First-principles data

Ga$_7$NP$_6$ (#119) was studied in HSE06, where its theoretical E$_{gap}$ equals 1.64 eV.